Formula, Symmetry, Case, Theory, Remark, Result
"amorphous SiO2 surface with OSiMe3 and OH coverages of 2.1 and 2.1 nm⁻², respectively", -, "etch step (*O)3Si(OSi(CH3)3) + HF(g) + HF(g) → (*O)2SiF(OSi(CH3)3) + *OH + HF(g) (HF breaking the Si-O back bond, with a second HF as the proton's relay), Si site with initial Si-O bond lengths of 1.60, 1.60, 1.66 and 1.66 Å, cleavage of the 1.66 Å bond, 1.45 nm² surface cell", r2SCAN+rVV10, not checked against measurements; one patch of a glass that a learned potential made; one site of one small amorphous model; the reference surface relaxed to a lower form, E(slab with both reactants co-adsorbed) − E(slab) − ΣE(isolated molecules) -0.99 eV; energy of the separated products relative to the separated reactants -0.93 eV; E(separated products) − E(separated reactants) at the best site found -1.46 eV; reaction energy before product desorption (relative to isolated reactants) -1.50 eV
monoclinic hafnium oxide, P21/c, "nearest-neighbor Si_Hf–Ta_Hf pair, ground-state configuration in each charge state", HSE, its two charges lie on unlike sites or axes; not checked against measurements, "(+1/0) charge transition level above the VBM 4.68 eV; shift per unit pressure of the (+1/0) defect level measured from the valence band edge, E_T − E_V 26 meV/GPa; pressure coefficient of E_C − ε(+1/0) -26 meV/GPa"